AgBi2F8 (110) (C2/m, #12), 7.0 Å thin film / PBEsol / average nearest-neighbor distance ⟨dNN⟩: 2.166 angstrom / slab thickness between the outermost nuclei: 7.138 angstrom / shortest interatomic distance: 2.073 angstrom
Cu2Ru3O8 (100) (C2/m, #12), 14.1 Å thin film / r2SCAN / DOS within ~0.2 eV of EF: 0.379 states/eV per atom / spin polarization around the Fermi energy: -66.52 % / maximum atom-resolved spin moment: 1.190 μB
SrRuCoO6 (P312, #149), neutral Sr interstitial, cell size N_atoms = 27 / r2SCAN / maximum host-atom displacement Δr_max: 0.506 angstrom
TaNbCrFe (P4mm, #99) / r2SCAN / average volume per atom: 14.6 Å^3/atom